Q: What does GGA-PBEsol give for IMgScTe₂ (I4̄m2)?
A: The hole conductivity effective mass (directional harmonic mean) is 0.923 m0.

Task: estimate the r²SCAN result for ZnAl2Se4 (I-4) (-1% uniaxial strain along [001]).
Answer: hole conductivity effective mass (directional harmonic mean) 0.468 m0, strain energy per atom 0.329 meV per atom and axial stress under uniaxial loading (tensile positive) -0.433 GPa

Q: What does LAK give for Ba₃HfO₉Ti₂ (P4mm)?
A: The hole conductivity effective mass (directional harmonic mean) is 1.242 m0.

Task: estimate the GGA-PBEsol result for ordered In₀.₂₅Ga₀.₂₅Al₀.₅N (P3m1) (+2% equibiaxial strain in (112̄0)).
Answer: hole conductivity effective mass (directional harmonic mean) 0.665 m0, strain energy per atom 10.14 meV per atom and mean in-plane stress (negative in compression) 7.026 GPa

Q: What does GGA-PBEsol give for AlBGa₄N₆ (P3m1)?
A: The hole conductivity effective mass (directional harmonic mean) is 0.559 m0.

Task: estimate the r²SCAN result for a 2D form of PtS₄Sn (+3% uniaxial strain along the shortest lattice vector) (remark: doubtful).
Answer: hole conductivity effective mass (directional harmonic mean) 0.514 m0

Q: What does GGA-PBEsol give for N₁₁Si₆Y₃ (P4bm) ((110) plane strained biaxially by -2.25%, remaining dimensions unchanged)?
A: The hole conductivity effective mass (directional harmonic mean) is 1.461 m0, the strain energy per atom is 14.31 meV per atom and the mean in-plane stress (negative in compression) is -8.588 GPa.

Task: estimate the GGA-PBE result for ordered Mg₀.₂Zn₀.₈S₀.₈Se₀.₂ (R3m) (uniaxial [0001] strain of +3%).
Answer: hole conductivity effective mass (directional harmonic mean) 0.571 m0, strain energy per atom 6.046 meV per atom and axial stress under uniaxial loading (tensile positive) 3.107 GPa

Q: What does rev-vdW-DF2 give for BePb4SSe4 (I4mm)?
A: The hole conductivity effective mass (directional harmonic mean) is 0.388 m0.

Task: estimate the GGA-PBEsol result for Al₂BiLaO₆ (P4/mmm) (remark: doubtful).
Answer: hole conductivity effective mass (directional harmonic mean) 1.194 m0

Task: estimate the r²SCAN result for AlBrPRb (Cc) (+1.5% equibiaxial strain in (100)).
Answer: hole conductivity effective mass (directional harmonic mean) 2.234 m0

Q: What does PW91 give for O₂PbSTi (P4mm) (at 10 gigapascals)?
A: The hole conductivity effective mass (directional harmonic mean) is 0.320 m0.

Q: What does GGA-PBEsol give for ordered In₀.₅Al₀.₅P (P3m1)?
A: The hole conductivity effective mass (directional harmonic mean) is 0.275 m0.

Task: estimate the r²SCAN result for BaIPPb (Pmm2) (remark: doubtful: the gap is so narrow that the bands may be inverted).
Answer: hole conductivity effective mass (directional harmonic mean) 1.118 m0

Task: estimate the PBE+D3(BJ) result for MgTe₃Zn₂ (P6₃mc).
Answer: hole conductivity effective mass (directional harmonic mean) 0.277 m0

Q: What does LDA give for BaSrZr2O6 (Fm-3m) (remark: doubtful)?
A: The hole conductivity effective mass (directional harmonic mean) is 1.206 m0.